compound, system, functional, remark, result
amorphous In-Ga-Zn oxide (In:Ga:Zn = 2:1:3), "O atom (bonded to 1 In and 3 Zn; 3.34 Å from the defect) at interstitial H (charge -1; as H on metal; nearest metals Zn at 1.7 Å, Zn at 1.7 Å, Zn at 2.5 Å, Zn at 2.7 Å and In at 3.0 Å)", LAK on r²SCAN geometries, such values missed their lab check; a learned potential made the glass; usually not the lowest form at this charge; includes a lasting rearrangement of the glass, ¹⁷O C_Q -2.81 MHz
"In-Ga-Zn oxide (amorphous, 1:3:2 metal atomic ratio)", "O atom (bonded to 2 In and 2 Ga; 3.35 Å from the defect) at an O vacancy (charge +2; the missing O was bonded to 2 Ga and 1 Zn; nearest metals Ga at 1.9 Å, Zn at 2.1 Å, Ga at 2.6 Å, Ga at 3.2 Å and Zn at 3.3 Å)", r²SCAN, such values missed their lab check; a learned potential made the glass, ¹⁷O C_Q 3.43 MHz; electric field gradient asymmetry parameter 0.23
amorphous In-Ga oxide (In:Ga = 3:1), "O atom (bonded to 1 In and 2 Ga; 2.93 Å from the defect) at interstitial H (charge +1; as a hydroxyl; nearest metals Ga at 2.5 Å, In at 2.5 Å, Ga at 2.7 Å, In at 2.7 Å and Ga at 3.0 Å)", r²SCAN, such values missed their lab check; a learned potential made the glass; includes a lasting rearrangement of the glass, ¹⁷O C_Q 4.17 MHz; electric field gradient asymmetry parameter 0.56
a-InZnO (In:Zn = 2:1), "O atom (bonded to 3 In and 1 Zn at 2.07 to 2.14 Å), non-defective cell, melt-quench realization 6", r²SCAN with semicore states, such values missed their lab check; a learned potential made the glass, ¹⁷O C_Q 3.21 MHz
amorphous Ga-Zn oxide (Ga:Zn = 5:1), "O atom (bonded to 2 Ga and 1 Zn; 3.05 Å from the defect) at interstitial H (charge -1; as a hydroxyl; nearest metals Ga at 2.3 Å, Zn at 2.4 Å, Ga at 2.6 Å, Ga at 3.1 Å and Zn at 3.2 Å)", LAK on r²SCAN geometries, such values missed their lab check; a learned potential made the glass; metals trap two of the electrons, ¹⁷O C_Q 4.40 MHz
"In-Ga-Zn oxide (amorphous, 3:1:1 metal atomic ratio)", "O atom (bonded to 3 In and 1 Ga; 3.70 Å from the defect) at interstitial H (charge -1; as H on metal; nearest metals In at 1.8 Å, In at 2.2 Å, In at 2.8 Å, Ga at 3.6 Å and In at 3.6 Å)", r²SCAN, such values missed their lab check; a learned potential made the glass; the structure isn't a minimum in HSE06; usually not the lowest form at this charge; includes a lasting rearrangement of the glass, ¹⁷O C_Q 4.71 MHz; electric field gradient asymmetry parameter 0.48
"In-Ga-Zn oxide (amorphous, 5:1:6 metal atomic ratio)", "O atom (bonded to 4 Zn; 2.87 Å from the defect) at interstitial H (charge -1; as a hydroxyl; nearest metals Ga at 2.4 Å, In at 2.5 Å, Ga at 2.5 Å, Zn at 2.6 Å and Zn at 2.6 Å)", r²SCAN, "such values missed their lab check; a learned potential made the glass; it may ionize in a larger cell; metals trap two of the electrons, and in HSE06 such forms are almost never as stable as charge +1; includes a lasting rearrangement of the glass", ¹⁷O C_Q 1.55 MHz; electric field gradient asymmetry parameter 0.30
"In-Ga-Zn oxide (amorphous, 5:1:3 metal atomic ratio)", "O atom (bonded to 2 In and 1 Ga; to 3 In and 1 Ga without the defect; 3.85 Å from the defect) at interstitial H (charge +1; as a hydroxyl; nearest metals In at 2.5 Å, Ga at 2.5 Å, Zn at 2.9 Å, In at 2.9 Å and In at 3.1 Å)", r²SCAN, such values missed their lab check; a learned potential made the glass; includes a lasting rearrangement of the glass, ¹⁷O C_Q 3.60 MHz; electric field gradient asymmetry parameter 0.53